DFT results

Sn<sub>2</sub>Zn<sub>3</sub>Pt<sub>3</sub> [Pmm2, #25], +2% biaxial strain in the (010) plane
functional: PBEsol
density of states within about 0.2 eV of the Fermi level: 0.365 states/eV per atom
mean in-plane stress, positive in tension: 3.107 GPa

FeCoNi [Imm2], +3% uniaxial strain along [010]
functional: PBE
density of states within about 0.2 eV of the Fermi level: 1.005 states/eV per atom
mean Fermi velocity: 2.702 10⁵ m/s
spin polarisation near the Fermi level: -64.59 %
largest spin moment on one atom: 2.311 μB

Fe2AsBr [P-6m2]
functional: PBEsol
density of states within about 0.2 eV of the Fermi level: 1.022 states/eV per atom
mean Fermi velocity: 2.160 10⁵ m/s
spin polarisation near the Fermi level: -38.04 %
largest spin moment on one atom: 1.943 μB

CdCoPb<sub>2</sub>O<sub>4</sub> [P4/mmm, #123]
functional: r2SCAN
density of states within about 0.2 eV of the Fermi level: 0.537 states/eV per atom
spin polarisation near the Fermi level: -75.70 %
largest spin moment on one atom: 1.942 μB

WN [I4/mmm, #139]
functional: rev-vdW-DF2
density of states within about 0.2 eV of the Fermi level: 0.398 states/eV per atom
mean Fermi velocity: 3.834 10⁵ m/s

NiReAs [F-43m, #216]
functional: PBEsol
density of states within about 0.2 eV of the Fermi level: 1.297 states/eV per atom
mean Fermi velocity: 1.868 10⁵ m/s

FeMnB<sub>8</sub> [P2/m, #10], +1.5% shear strain between [100] and [010]
functional: PBE
density of states within about 0.2 eV of the Fermi level: 0.191 states/eV per atom
spin polarisation near the Fermi level: -12.06 %
largest spin moment on one atom: 0.504 μB
energy relative to the unstrained cell: 1.066 meV/atom
shear stress: 3.142 GPa

GaCuO<sub>2</sub> [I4mm, #107], at 12 GPa
functional: LDA
remark: doubtful: the average over energy may be far from the value at the Fermi level itself, and can even change the other way
density of states within about 0.2 eV of the Fermi level: 0.255 states/eV per atom

AlPt [R-3m, #166]
functional: TPSS
density of states within about 0.2 eV of the Fermi level: 0.270 states/eV per atom
mean Fermi velocity: 9.733 10⁵ m/s
energy relative to the P213 structure: 251.3 meV/atom

ordered Hf<sub>0.25</sub>Zr<sub>0.75</sub>C [Pm-3m, #221], +2.4% biaxial strain in the (110) plane
functional: r2SCAN
density of states within about 0.2 eV of the Fermi level: 0.124 states/eV per atom
energy relative to the unstrained cell: 23.41 meV/atom
mean in-plane stress, positive in tension: 11.64 GPa

AuLi<sub>2</sub>Mg<sub>3</sub> [P-3m1, #164], +1.5% biaxial strain in the (10-10) plane
functional: PBE
density of states within about 0.2 eV of the Fermi level: 0.342 states/eV per atom

β-AlNi, +1.6% biaxial strain in the (111) plane, other dimensions held
functional: PBE
density of states within about 0.2 eV of the Fermi level: 0.429 states/eV per atom
mean Fermi velocity: 7.161 10⁵ m/s
energy relative to the unstrained cell: 7.296 meV/atom
mean in-plane stress, positive in tension: 5.815 GPa